compound; space group; system; theory; remark; result
InCuHfSeS2; P21/m; -; GGA-PBEsol; -; energy of formation -0.9 eV per atom
HfZrVS6; R3; nanosheet, 2-layer-thick film; HSE06+D3(BJ); doubtful; electron affinity 5.9 eV